Computed values

gaseous MnCp(CO)(NH3), name: ammine(carbonyl)(cyclopentadienyl)manganese by r²SCAN-D4//ωB97X-D3(BJ) (remark: not checked against measurements; a ground state's spin is unsure) → first adiabatic ionization energy 6.08 eV, AEA (anion consists of loosely bound fragments) 0.38 eV
cubic yttrium oxide (space group Ia$\bar{3}$, cubic), interstitial Al diffusion, path: the lowest for long-range travel, charge +1 by r2SCAN (remark: not checked against measurements) → diffusion energy barrier 0.92 eV
AlH2(N(CH3)2) adsorbed on Al/Cu-terminated η2-CuAl(001) (axes b < c < a) by rev-vdW-DF2 (remark: this method missed its lab check) → binding energy to the surface (negative if bound) -2.59 eV, formation energy ΔE$_f$ with respect to solid aluminum and gaseous CH$_4$, NH$_3$ and H$_2$ -0.22 eV
α-cristobalite SiO$_2$(101) with 4.9 Q3 silanols (single Si-OH) per nm², reaction O-Mg(C5H5)* + O3 → O-Mg(C5H5O3)* (oxidant's insertion; following O-H* + MgCp2 → O-Mg(C5H5)* + CpH; the grafted Mg is bonded to one O and one OH of the surface), 1.63 nm² supercell by rev-vdW-DF2//r²SCAN+rVV10 (remark: not checked against measurements) → E$_{ads}$ before reaction (negative = bound) -0.27 eV, energy of the product at the best site found, relative to the separated reactants -1.35 eV
Ca_i in amorphous LaAlO$_3$, ε$_F$ = E$_g$/2, referenced to the VBM by r²SCAN+rVV10 on r²SCAN geometries (remark: not checked against measurements; a learned potential made the glass) → q of the most stable charge state 2 e
H-terminated Ge(111) (one H per top Ge atom) with 6.4 H per nm² additionally adsorbed, removal of one surface atom as GeH2(g), 1.25 nm² supercell by r²SCAN+rVV10 (remark: not checked against measurements; a rebuilt layer, which a real surface needn't reach; an upper bound) → minimum removal energy over the sites sampled, any ligands coming from the surface 2.35 eV
In2O3 (Ia-3) with Se on 3.12% of the In sites (9.5×10²⁰ cm⁻³), periodic array of neutral dopants, site beside 6 O, at the undoped r2SCAN lattice, site symmetry 1, no spin-orbit coupling by HSE06 on r²SCAN geometries (remark: this method missed its lab check; another form is close in energy, and other methods may prefer it) → theoretical Δ(E$_C$ − E$_V$) on doping for the host-like band edges 0.086 eV
pristine am-InGaZnO$_4$ surface, surface Ga atom (bonded to 3 O, and to N of the adsorbate; 1.1 Å below the adsorbate-free surface's top heavy atom) beside the adsorbed product of the step Hf(NMe2)3* → Hf(NMe2)2* + NMe2* (earlier: Hf(NMe2)4 dissociates at its bond to NMe2), 0.86 nm⁻² coverage by r²SCAN ΔSCF on r²SCAN+rVV10 geometries (remark: its lab check passed, but had no case like this; one small patch, and a learned potential made the glass; its calibration, in a metal, may not carry over; the product may have lower forms) → Ga 2p3/2 binding energy (referenced to the vacuum level of the adsorbate-free surface, calibrated to one measured line) 1123.01 eV
H_i in a-In-Ga-Zn-O (In:Ga:Zn = 3:1:1), 168-atom supercell, sample 6, E$_F$ at the CBM, referenced to ½H$_2$ by HISS (remark: a learned potential made the glass; not checked against measurements) → formation energy of the most favorable site in the +1 charge state -0.89 eV
β-Si3N4(10-10) with 4.5 NH2 and 4.5 NH per nm², etch step (*N)3Si(OH) + H2O(g) + H2O(g) → (*N)2Si(OH)2 + *NH + H2O(g) (H2O breaking the Si-N back bond, with a second H2O as the proton's relay), 1.32 nm² cell by r²SCAN+rVV10 → vacuum-aligned highest occupied level of the product slab, free of gaseous products -4.68 eV, lowest unoccupied energy level of the slab relative to vacuum after the reaction step and removal of any gaseous product -0.73 eV, outward surface dipole change per cell from before to after the step, with any gas-phase product removed 0.18 e Å
the gas-phase protolysis Hf(NH2)3F + NH3 → Hf(NH2)4 + HF by ωB97X-D3(BJ) → ΔS$_r$(T = 298 K, P = 1 bar) -0.2 J/(mol K), ΔZPVE from reactants to products -7.7 kJ mol⁻¹
thermal ALD cycle MoOF$_4$ / purge / SiH(CH$_3$)$_3$ / purge for Mo on Mo(110), doses: 10 Pa for 2 s then 100 Pa for 10 s, with 5 s purges by a mean-field microkinetic model on r²SCAN+rVV10//rev-vdW-DF2 (worse than guessing on published processes) (remark: this model missed its lab check; saturation is unsure, as dense layers rebuild the surface; no growth of Mo, with solid C favoured; that may be false, as this functional puts deposition too far uphill) → net growth per cycle (GPC) of Mo at 100 °C 0.025 atoms/nm²